| Compound | Symmetry | Functional | Length of lattice vector a [angstrom] | Unit-cell edge length c [angstrom] |
|---|---|---|---|---|
| Mg3Y3PdAuCu | P3 | r²SCAN | 7.595 | 3.940 |